* B<sub>3</sub>NP<sub>2</sub> [Imm2]: MACE-MPA-0 (machine-learned potential) Debye temperature (elastic) 887.4 K
* cesium nitrite [C2]: PBEsol B<sub>0</sub> 14 GPa